First-principles data

[r2SCAN ΔSCF on r2SCAN+rVV10 geometries] clean Ru(0001) surface, W atom (bonded to 4 N, and to Ru of the surface) of intact adsorbed W(NtBu)2(NMe2)2, coverage 0.63 × 10¹⁴ cm⁻² (remark: its lab check passed, but had no case like this; partly dissociated, with a bond stretched by over 18%; its calibration, in a metal, may not carry over; at best metastable, as a reacted form is lower; less sure for a transition metal in a compound): W 4f7/2 binding energy (referenced to the Fermi level, calibrated to one measured line) = 32.30 eV